Task: estimate the harmonic transition-state theory on rev-vdW-DF2 result for the reaction Mo(CH3C(CH2)(CH3)N)((CH3)3CN)(N(CH3)2)2* → Mo((CH3)3CN)(N(CH3)2)2* + CH3C(CH2)(CH3)N* on Si-terminated tetragonal MoSi2(112) (remark: this method missed its lab check on barriers; the surface itself rearranges; the barrier may be far too high, as the path may not begin at the reactant's lowest pose).
Answer: log10 of the backward rate constant in s⁻¹ (300 °C, per site at unit coverages) -16.5

Q: What does harmonic transition-state theory on rev-vdW-DF2 give for the reaction Zn(Me-amd)(C2H5)* → Zn(Me-amd)* + C2H5* on Ru(0001) (Me-amd: N,N'-dimethylacetamidinate) (remark: this method missed its lab check on barriers; no saddle, as the path falls straight to the products; a reactant or product has no intact minimum)?
A: The log10 of the backward rate constant in s⁻¹ (300 °C, per site at unit coverages) is 7.0.

Task: estimate the harmonic transition-state theory on rev-vdW-DF2 result for the dissociation of adsorbed BH2I into adsorbed BH2 and I on Mo(111) (remark: this method missed its lab check on barriers; no saddle was found on the path; a reactant or product has no intact minimum).
Answer: log10 of the backward rate constant in s⁻¹ (300 °C, per site at unit coverages) -19.6